According to r2SCAN+U, LiCuSbO$_4$ in #74 has an E$_f$ of -1.59 eV atom⁻¹.
According to r2SCAN, TaNb4In in C2/m has an E$_f$ of 0.01 eV atom⁻¹.
According to r2SCAN, HfRu$_3$Ga$_2$ in #164 has an E$_f$ of -0.58 eV atom⁻¹.
According to r2SCAN, Sc$_4$Pt$_2$CuAu in #166 has an E$_f$ of -0.96 eV atom⁻¹.